- Zr5PdIn4 in P4/mmm: DFT-r2SCAN perceptual lightness L* 74, colour parameter a* 0.00, CIE b* 3, C* (CIELAB color) 3
- Sc6BiSb3As2 in C2/m: DFT-r2SCAN occupation n_5s per Sb atom 1.6, occupied Sb 5s band centre relative to EF -9.33 eV, occupation n_5p per Sb atom 4.0, occupied Sb 5p band centre relative to EF -2.46 eV, occupation n_4s per As atom 1.6, occupied As 4s band centre relative to EF -10.93 eV